Crystal	Case	Theory	Remark	Result
AlCl3 adsorbate on NH2-modified α-cristobalite SiO2(101) (NH2: 4.9 nm⁻²)	adsorbed as the whole molecule, 0.61 per square nanometre	RPBE-D3//r2SCAN+rVV10	not checked against measurements; the surface is metastable, as it has a lower form	adsorption energy using one-half the total energy of free Al2Cl6 as the zero -1.58 eV
hexagonal GaN	gallium-site rhenium (ReGa), lowest-energy structure taken separately for each charge	HSE06 hybrid DFT	not checked against measurements	trace of the relaxation volume tensor for q = +2, E_F at the VBM 5.6 Å^3; relaxation volume at charge +2, Fermi level at the bottom of the conduction band 17.8 Å^3; change in formation energy per unit tensile biaxial strain in the (001) plane for charge state +2 with the Fermi level at the valence band maximum -178 meV/%; formation energy change per unit tensile strain under [100] uniaxial stress, q = +2, E_F at the valence band maximum -60 meV/%